Computed values

[LDA] monoclinic GeSiCSn [#9], at 5 gigapascals: volume = 16.6 Å³/atom
[MACE-MPA-0 (machine-learned potential)] monoclinic Ti4CN2O [#10]: bulk modulus = 241 GPa
[r2SCAN+D3(BJ)-ATM] triclinic CuYNa2I5Br [#1]: formation energy = -1.53 eV/atom
[HSE06] tetragonal NbGaBa2O6 [#139], lattice fixed to that of Sr2GaNbO6: lowest optical phonon at the zone centre (negative if imaginary) = 143.4 cm⁻¹
[PET-OMAD-S (machine-learned potential)] TiW2Pt [Ama2]: lowest optical phonon at the zone centre (negative if imaginary) = 80.42 cm⁻¹
[PET-MAD-S 1.6+D3(BJ) (machine-learned potential)] monoclinic Mo4S7Se [#8]: lowest optical phonon at the zone centre (negative if imaginary) = 30.41 cm⁻¹
[PET-OMat-S (machine-learned potential)] tetragonal Zn2Ca3Sr [#99]: lowest optical phonon at the zone centre (negative if imaginary) = 47.01 cm⁻¹
[AM05] cubic SnCuNiRh [#216], lattice fixed to that of RhNiCuGa: mean Fermi velocity = 4.997 10⁵ m/s
[PBEsol] tetragonal zirconium germanate [#119] (remark: doubtful): lattice thermal conductivity along the c axis at 300 K = 8.241 W/(m K)
[PBEsol] Ba2SbNbO6 [C2/m]: volume = 15.1 Å³/atom
[PET-OMAD-S (machine-learned potential)] cubic AgIn5S8: highest zone-centre vibration of the computed cell = 355.9 cm⁻¹
[HSE06+D3] rhombohedral GaSF [#160], at 8 gigapascals: calculated smallest direct gap = 4.987 eV